Cd3ZnCa4Ba4 [Cm, monoclinic] was studied in r2SCAN, where its ρ equals 3.671 g/cc, its average distance from each atom to its closest neighbor equals 3.197 Å, its lattice parameter along the a axis equals 8.870 Å, its b-axis length equals 9.478 Å, its c-axis length equals 12.17 Å and its lattice angle β of the conventional cell equals 100.5 degrees.
Zn2Ni2SrBaGe4 [C222, orthorhombic] was studied in PBEsol, where its average nearest-neighbor distance around Ba (CN = 16) equals 3.338 Å.
Within HSE06, a tin substitutional on antimony (Sn_Sb) in ZnCaSbH [R3m, rhombohedral] (1 in 8) (remark: doubtful: it includes the strain energy of another functional's geometry) is found to have a ΔE_sub of 1.35 eV.
Within PBEsol, the (11-20) surface plane of CuNiSr2 [R3m, rhombohedral] (6.2 Å film) is found to have a mean density of states in a window of roughly ±0.2 eV centred on E_F of 0.799 states/eV per atom.
Within PBEsol, a sodium substitutional on strontium (Na_Sr) in RhMgSr2O6 [R-3, rhombohedral] (1 in 6) (remark: not the ground state; doubtful) is found to have a mean density of states in a window of roughly ±0.4 eV centred on E_F of 0.547 states/eV per atom, a near-E_F spin polarization of -0.19 %, a net spin magnetization integrated over the cell of 1.986 Bohr magnetons and a largest local magnetic moment (spin contribution) of 0.888 Bohr magnetons.
A nitrogen substitutional on carbon (N_C) (site 6 of 8) in Si3C4 [Imm2, orthorhombic] (6.25% N) was studied in PBEsol, where its mean density of states in a window of roughly ±0.4 eV centred on E_F equals 0.103 states/eV per atom.
A neutral Li interstitial in LiSrZnF6 [P312] (27-atom cell) was studied in PBEsol, where its mean density of states in a window of roughly ±0.4 eV centred on E_F equals 0.646 states/eV per atom.
SnHf2Ca3N6 [C2/m, monoclinic] was studied in PBEsol, where its B_0 equals 170 GPa.
A neutral molybdenum vacancy defect (Vac_Mo) in NiMo3 [Pm-3n, cubic] (32-atom cell, Mo-rich) was studied in optB88-vdW (remark: doubtful: it includes the strain energy of another functional's geometry), where its energy of formation equals 2.32 eV.
Within PBEsol, a neutral scandium antisite on the yttrium site (Sc_Y) (site 1 of 2) in InSc2Y3N6 [P2/m, monoclinic] (24-atom cell, from the pure elements) is found to have an energy of formation of -0.39 eV.
Within PBEsol, an indium substitutional on zinc (In_Zn) in ZnMoTa2 [P4/mmm, tetragonal] (1 in 8) is found to have a ΔE_sub of 0.59 eV.
Within HISS, neutral hydrogen in an interstitial position (H_i) in Mg2Ba2Sb3 [P-1, triclinic] (28-atom cell) is found to have a theoretical largest energy gap near the Fermi level of 0.480 eV, a theoretical HOMO-LUMO energy gap ΔE_HL of 0.480 eV, a net spin magnetization integrated over the cell of 1 Bohr magnetons and a largest local magnetic moment (spin contribution) of 0.184 Bohr magnetons.
Within PBEsol, a zirconium substitutional on silver (Zr_Ag) in delafossite silver indium oxide (1 in 16) is found to have a ΔE_sub of -2.19 eV.
A 2D sheet of Sb2AsSe2 [C2/m, monoclinic] (2 layers) was studied in HSE06+D3, where its energy of cleavage equals 0.43 J m⁻².
The (100) surface of Hf5C4N [C2/m] (9.4 Å film) was studied in HSE06, where its mean density of states in a window of roughly ±0.2 eV centred on E_F equals 0.351 states/eV per atom.
BiRuAs [P21/c, monoclinic] was studied in rev-vdW-DF2 (remark: doubtful: it includes the strain energy of another functional's geometry), where its E_form equals 0.00 eV atom⁻¹.